DFT results

RuO4 on a fluorinated rutile TiO2(110) slab with 5.2 terminal and 5.2 bridging F per square nanometre, not dissociated, surface concentration 0.87E14 cm-2 by r²SCAN+rVV10 (remark: the surface is metastable, as it has a lower form) → total Bader charge summed over the adsorbate atoms, net of nuclear charge 0.01 e, ΔE_vac on adsorption 0.00 eV
HCO on Cp-precovered Rh(211) (1.7 Cp/nm²), simulation cell of 1.78 nm² in the surface plane by rev-vdW-DF2 (remark: the search may have missed a lower arrangement of the layer) → q_Bader(ads) -0.32 e, adsorption-induced work function change -0.01 eV, highest harmonic vibrational frequency of the adsorbate 2821 cm^-1
Ru(CH3C(O)CHC(CH2)O)(acac)(CO)2 adsorbed on Al/Ru-terminated RuAl(110), acac: acetylacetonate by rev-vdW-DF2 → q_Bader(ads) -3.31 e, change in work function due to adsorption of one adsorbate per 1.77 nm² -0.59 eV, highest harmonic vibrational frequency of the adsorbate 3092 cm^-1
Ni(cyclo[CCHCHCHCH]) adsorbed on Al-terminated NiAl(100) by rev-vdW-DF2 → q_Bader(ads) -3.30 e, change in work function due to adsorption of one adsorbate per 1.0 nm² -0.27 eV, highest harmonic vibrational frequency of the adsorbate 3077 cm^-1
N2 adsorbed on Ru(0001) precovered with 2.9 CH2CHCH2 per nm², 1.02 nm² cell by rev-vdW-DF2 → q_Bader(ads) -0.35 e, adsorption-induced work function change 0.26 eV, highest harmonic vibrational frequency of the adsorbate 2051 cm^-1
CH3 adsorbed on Co/Si-terminated CoSi(100) precovered with 1.3 iPr-amd per nm², 1.56 nm² cell, iPr-amd: N,N'-diisopropylacetamidinate by rev-vdW-DF2 → q_Bader(ads) -0.67 e, adsorption-induced work function change -0.12 eV, highest harmonic vibrational frequency of the adsorbate 3057 cm^-1
Ti(CH3NCH2)(N(CH3)2)3 adsorbed on Si/Ti-terminated C54-TiSi2(131) (axes a < b < c) by rev-vdW-DF2 → q_Bader(ads) -1.25 e, change in work function due to adsorption of one adsorbate per 1.84 nm² -0.89 eV, highest harmonic vibrational frequency of the adsorbate 3074 cm^-1
CH3CH2I adsorbed on Mo(110) precovered with 2.3 (EtCp) per nm², 1.75 nm² cell by rev-vdW-DF2 → q_Bader(ads) -0.19 e, adsorption-induced work function change 0.00 eV, highest harmonic vibrational frequency of the adsorbate 3046 cm^-1
CHCHCCH adsorbate on Ir(100) by rev-vdW-DF2 → q_Bader(ads) -0.55 e, change in work function due to adsorption of one adsorbate per 1.19 nm² -0.58 eV, highest harmonic vibrational frequency of the adsorbate 3007 cm^-1
F adatom on Al/Rh-terminated RhAl(110) at an initial C coverage of 7.9 nm⁻², simulation cell of 1.01 nm² in the surface plane by rev-vdW-DF2 (remark: the surface itself rearranges; the layer rearranges into a higher form than its reference, and a lower one may exist; an adsorbed state may be short-lived; the layer has a lower arrangement that the search missed; may include a further rebuilding of the surface; the layer is metastable) → q_Bader(ads) -0.87 e, adsorption-induced work function change 0.48 eV, highest harmonic vibrational frequency of the adsorbate 621 cm^-1
SiHCl2 adsorbed on Si-terminated CoSi2(111) precovered with 5.4 Co per nm², 1.12 nm² cell by rev-vdW-DF2 → q_Bader(ads) -0.12 e, adsorption-induced work function change 0.19 eV, highest harmonic vibrational frequency of the adsorbate 1571 cm^-1
PtCl2(CO)2 adsorbed on silicon-terminated PtSi(011) (lattice axes b < a < c) with a precoverage of 5.7 I per nm², simulation cell of 1.58 nm² in the surface plane by rev-vdW-DF2 (remark: the surface itself rearranges; it may split as it lands) → q_Bader(ads) -0.05 e, adsorption-induced work function change 0.03 eV, highest harmonic vibrational frequency of the adsorbate 2123 cm^-1
SiCl4* on Ni/Si-terminated NiSi(111) with 1.9 EtCp/nm², simulation cell of 1.54 nm² in the surface plane by rev-vdW-DF2 → q_Bader(ads) -0.03 e, adsorption-induced work function change 0.05 eV, highest harmonic vibrational frequency of the adsorbate 589 cm^-1
CH3O on Al-terminated ZrAl3(110) with the ZrAl₃-type (D0₂₃) structure by rev-vdW-DF2 → q_Bader(ads) -0.96 e, change in work function due to adsorption of one adsorbate per 1.47 nm² -0.31 eV, highest harmonic vibrational frequency of the adsorbate 3021 cm^-1
SiH4 on the Si-terminated tetragonal WSi2(112) surface at an initial Br coverage of 6.4 atoms/nm², simulation cell of 1.24 nm² in the surface plane by rev-vdW-DF2 (remark: the surface itself rearranges; the layer has a lower arrangement that the search missed) → q_Bader(ads) -0.01 e, adsorption-induced work function change 0.00 eV, highest harmonic vibrational frequency of the adsorbate 2186 cm^-1
Cu(CH3C(CH2)CH3) adsorbed on Al/Cu-terminated θ-CuAl2(101) by rev-vdW-DF2 → q_Bader(ads) -0.58 e, change in work function due to adsorption of one adsorbate per 1.41 nm² -0.64 eV, highest harmonic vibrational frequency of the adsorbate 3121 cm^-1